{"formula": "InAs", "case": "film, in (101̄0) orientation,, about 8 Å thick, with phosphorus in place of the outermost arsenic", "xc": "HSE06@PBE", "calculated smallest direct gap [eV]": 1.480}
{"formula": "Sc₃AlN₄", "sg": "No. 47", "xc": "MACE-MPA-0 (machine-learned potential)", "formation energy [eV per atom]": -1.70}
{"formula": "TiVO₄", "sg": "No. 65", "xc": "DFT-PBE", "volume [Å³ per atom]": 10.4}
{"formula": "InAlO₃", "sg": "No. 8", "xc": "DFT-PBE", "calculated band gap [eV]": 1.92}
{"formula": "Sn₂Pb₃Se₄Te", "sg": "No. 107", "case": "neutral antisite Te on the Pb sublattice (next to 2 Se and 4 Te), calculated in a cell of 30 atoms", "xc": "rev-vdW-DF2", "remark": "doubtful: the moment doesn't fit the electron count, so bands are partly filled on this k-mesh", "net spin moment of the cell [μB]": 0.866, "largest spin moment on one atom [μB]": 0.236}
{"formula": "Ba₅Al₅Pb", "sg": "No. 187", "case": "substitutional La impurity at the Ba site (5-fold site), substitution level 1/15", "xc": "DFT-PBE", "density of states within about 0.4 eV of the Fermi level [states/eV per atom]": 0.458}
{"formula": "CsSnI₂Cl", "sg": "No. 123", "xc": "PET-OMAD-S (machine-learned potential)", "shear modulus (Hill average) [GPa]": 8.50, "Young's modulus (Hill average) [GPa]": 22.12, "highest zone-centre vibration of the computed cell [cm⁻¹]": 68.03, "Poisson's ratio (Hill average)": 0.302, "longitudinal speed of sound in a polycrystal [km/s]": 2.626, "transverse speed of sound in a polycrystal [km/s]": 1.399}
{"formula": "NiAs-type PtBi", "xc": "DFT-PBEsol", "density of states within about 0.4 eV of the Fermi level [states/eV per atom]": 0.460}
{"formula": "Ag₃Zn₃Sn₂", "sg": "No. 25", "case": "substitutional Al impurity at the Sn site (site 2 of 2), substitution level 1/8", "xc": "DFT-PBE", "remark": "doubtful", "density of states within about 0.4 eV of the Fermi level [states/eV per atom]": 0.289}
{"formula": "alpha-AuSe", "xc": "DFT (LDA)", "density of states within about 0.4 eV of the Fermi level [states/eV per atom]": 0.163}
{"formula": "K3BrI2", "sg": "P-3m1", "case": "(10-10) surface, 17.2 Å film", "xc": "DFT-PBE", "surface energy [J/m²]": 0.23}
{"formula": "In6As3SbP2", "sg": "P31m", "xc": "DFT-PBEsol", "bulk modulus [GPa]": 56}
{"formula": "Y2HfZrO7", "sg": "Imma", "xc": "PW91", "remark": "doubtful", "hole mass (harmonic mean over directions) [m_e]": 0.804}
{"formula": "PdNiAgIn2", "sg": "P3m1", "case": "(11-20) surface, 8.7 Å film", "xc": "SevenNet-0 (machine-learned potential)", "surface energy [J/m²]": 0.76}
{"formula": "NbSi₃C₄", "sg": "No. 156", "case": "substitutional Y impurity at the Nb site, substitution level 1/4", "xc": "DFT-PBEsol", "substitution energy [eV]": 0.34}
{"formula": "SnSi2GeO8", "sg": "Pm", "xc": "revTPSS", "mean electron effective mass [electron masses]": 0.30}